Calculated properties

At the ωB97M-V/SMD//B3LYP-D4 with no outer waters level, aqueous [Cu(H2P2O7)(H2O)2]⁻ (distorted T-shaped, singlet, ligand bound by 1 phosphoryl O, protonated at phosphoryl O ×2; ligand, in any protonation state: pyrophosphate) shows an IAO charge on Cu of 0.73 e, a net charge on the H2P2O7 ligand from IAO population analysis of -1.78 e, an average IAO charge per water ligand of 0.03 e and a q_IAO(most positive H) of 0.440 e.